DFT results

Calculations on O segregated at the Σ9 (221)[1-10] symmetric tilt grain boundary in fcc Ir (one segregated atom for every 0.89 nm² of boundary) with r2SCAN (remark: not checked against measurements) yield a FS segregation energy with the solute staying at the site exposed by cleavage, substitutional site in bulk Ir as zero (negative = bound) of -3.57 eV.
Calculations on an O atom (neighbours Zn at 1.98 Å (which has 4 O), In at 2.05 Å (5 O), In at 2.05 Å (2 O); 3.23 Å from the defect) at an O vacancy holding one H (charge 0; as H on metal; the missing O was bonded to 2 In and 1 Ga; nearest metals Ga at 1.8 Å, In at 2.0 Å, In at 3.0 Å, Zn at 3.1 Å and In at 3.8 Å) in low-density a-InGaZnO4 model with ρ = 4.75 g·cm⁻³ with HSE06 on r²SCAN geometries (remark: a learned potential made the glass; this form is never the stable one in HSE06) yield a spin-up minus spin-down s-electron count in the atomic PAW sphere of 0.007 electrons and a p-orbital spin population in the atom's PAW sphere of 0.101 electrons.
With rev-vdW-DF2//r²SCAN+rVV10, we obtain for the etch step (*CH2)2(*O)SiF + H(g) → (*CH2)(*O)SiHF + *CH2• (H• breaking the Si-C back bond, from the Si side; CH2 in place of two of the site's O neighbours) on hydroxylated α-cristobalite SiO2(101) with 4.9 single silanols per nm² (surface unit cell of 1.63 nm²) (remark: not checked against measurements) an E_ads before reaction (negative = bound) of -0.06 eV and a reaction energy from the separated reactants to the product of 0.13 eV.
With r²SCAN + Boltzmann transport with electron-phonon scattering, we obtain for AlB2-type LuB2 (remark: this method missed its lab check) a phonon-limited electrical resistivity along a at 295 K of 9.83 uOhm cm, an electron-phonon resistivity at 295 K along [001] of 10.0 uOhm cm, a phonon-limited electrical resistivity at 295 K from the direction-averaged conductivity of 9.90 uOhm cm and a carrier mean free path of the electrons at 295 K, as the ρλ product over the electron-phonon resistivity of 11.1 nm.